DFT results

* clean TiN(100), C atom (in C4H13N2Si; bonded to 3 H and N; one of 4 alike) of the adsorbed product of the step SiH(NMe2)3 → SiH(NMe2)2* + NMe2*, 0.86 nm⁻² coverage: r²SCAN ΔSCF on r²SCAN+rVV10 geometries (remark: not checked against measurements; the program warned about the relaxation's electronic state; the product may have lower forms; the hole is probably overscreened in this small cell; a charge-transfer final state, so the main line may lie higher) core-level C 1s binding-energy shift (relative to C bonded to 3 H and N in gaseous SiH(NMe2)3, after adding the adsorbate-free surface's work function) -1.56 eV, final-state (screening) part of the C 1s shift (relative to C bonded to 3 H and N in gaseous SiH(NMe2)3, after adding the adsorbate-free surface's work function) -1.26 eV
* MgO (Fm-3m), Sc on Mg's site next to a vacancy of Mg, charge +2, spin 3/2, about C2v symmetry, nucleus: O with 6 Mg at 2.08 to 2.14 Å, 2.93 Å from the atom with the most spin, mean of 4 alike: r²SCAN on HSE06 geometries quadrupole coupling eQVzz/h of ¹⁷O -0.82 MHz, net spin on the atom (in its Voronoi cell) 0.042 electrons
* Hf2Si (I4/mcm), antisite disorder, long-range order parameter 0.74, where 1 is ordered and 0 random: GGA-PBEsol density of states at the Fermi level 0.62 states/(eV atom), energy above the perfect crystal 0.283 eV/atom
* gaseous CoCp(C2Me2)(CO)⁺, doublet, cation of: (2-butyne)(carbonyl)(cyclopentadienyl)cobalt: ωB97M-V//ωB97X-D3(BJ) electronic energy of the quartet relative to the doublet 0.48 eV